conversion of adsorbed Ir(C2H5)(CO)3 and adsorbed hydrogen into adsorbed Ir(CO)3 and adsorbed C2H6 on Al/Ir-terminated IrAl(110); rev-vdW-DF2; length of the breaking Ir-C bond in the transition state 2.37 angstrom; C–H distance in the transition state, forming bond 1.63 angstrom; transition-state imaginary-mode wavenumber with immobile slab atoms, sign dropped 794 1/cm; Bader charge on the adsorbate in the transition state (net) -1.09 e; ZPE correction to E_a,fwd 0.01 eV
the reaction Ir(CH2CCH2)(CO)3* → Ir(CO)3* + CH2CCH2* on Ir(111); rev-vdW-DF2 (remark: a lower path, on which other bonds change too, may exist); length of the breaking Ir-C bond in the transition state 3.55 angstrom; transition-state imaginary-mode wavenumber with immobile slab atoms, sign dropped 119 1/cm; Bader charge on the adsorbate in the transition state (net) -0.30 e; ZPE correction to E_a,fwd -0.05 eV
Ir–C2H4 bond cleavage in adsorbed Ir(C2H4) to give adsorbed fragments on Si-terminated IrSi(011) (lattice constants b < a < c); rev-vdW-DF2; length of the breaking Ir-C bond in the transition state 3.49 angstrom; transition-state imaginary-mode wavenumber with immobile slab atoms, sign dropped 18 1/cm; Bader charge on the adsorbate in the transition state (net) -1.05 e; ZPE correction to E_a,fwd -0.04 eV